Q: What does r2SCAN+rVV10 give for CuAuAl₂Te₄ (space group Pmn2₁, no. 31)?
A: The electron occupation of the 3d subshell per copper atom is 9.8, the band center ε_3d − E_VBM of occupied Cu states is -2.31 eV, the electron occupation of the 5d subshell per gold atom is 9.8, the band center ε_5d − E_VBM of occupied Au states is -3.96 eV, the electron occupation of the 3p subshell per aluminum atom is 1.8 and the electron occupation of the 5s subshell per tellurium atom is 1.7.

Q: What does DFT (r2SCAN) give for Cu₃NbSeS₃ (space group R3m, no. 160)?
A: The energy separation ΔE to the next valence band is 0.00 eV.

Task: estimate the DFT (r2SCAN) result for ZnAl₁₄Si (space group Amm2, no. 38).
Answer: imaginary dielectric function ε2 (interband only) at 3 eV 6.6 and imaginary dielectric function ε2 (interband only) at 5 eV 1.3

Q: What does r2SCAN shifted to the HSE06 gap give for SrBe3O4 (space group P-62c)?
A: The ordinary refractive index at 589 nm is 1.70 and the refractive index along the c axis at 589 nm is 1.72.

Q: What does DFT (r2SCAN) give for PaPtBe (space group P6₃/mmc, no. 194)?
A: The real part of the dielectric constant at a wavelength of 633 nm is -1.4 and the imaginary part of the dielectric function at 633 nm is 22.

Task: estimate the DFT (r2SCAN) result for Nb₂Co₂Al (space group P4/mbm, no. 127).
Answer: real part of the dielectric constant at a wavelength of 633 nm 5.9 and imaginary part of the dielectric function at 633 nm 36

Task: estimate the DFT (r2SCAN) result for GaSiO₃ (space group P3̄1m, no. 162).
Answer: elastic constant C11 375 GPa, elastic constant C12 108 GPa, elastic constant C13 73.3 GPa, elastic constant C33 223 GPa, elastic constant C44 44.3 GPa and elastic constant C15 -19.9 GPa

Task: estimate the hybrid DFT (HSE06) result for Hf₂NiSi₂ (space group P4/mbm, no. 127).
Answer: computed Eg 0.00 eV

Task: estimate the r2SCAN+U shifted to the HSE06 gap result for BaLa₅Cr₅TiO₁₈ (space group P3, no. 143).
Answer: ordinary refractive index at 589 nm 2.28 and refractive index along the c axis at 589 nm 2.25

Q: What does r2SCAN+rVV10 give for Pd₂ZrTe₃ (space group P2₁/m, no. 11)?
A: The imaginary dielectric function ε2 (interband only) at 0.5 eV is 44, the imaginary dielectric function ε2 (interband only) at 0.75 eV is 24, the imaginary dielectric function ε2 (interband only) at 1 eV is 12, the imaginary dielectric function ε2 (interband only) at 1.25 eV is 8.3, the imaginary dielectric function ε2 (interband only) at 1.5 eV is 5.7 and the imaginary dielectric function ε2 (interband only) at 2 eV is 6.6.

Q: What does DFT (r2SCAN) give for Sc₂CoIn (space group P4/mmm, no. 123)?
A: The modulus of rigidity is 52.6 GPa, the elastic modulus is 131 GPa, the Poisson coefficient is 0.24, the ρ is 5.73 g/cm3, the K is 84.8 GPa and the elastic anisotropy (universal index) is 0.80.

Task: estimate the DFT (r2SCAN) result for Sc₂RuAu (space group P4/mmm, no. 123).
Answer: Fermi-level DOS including spin-orbit effects 0.53 per eV per atom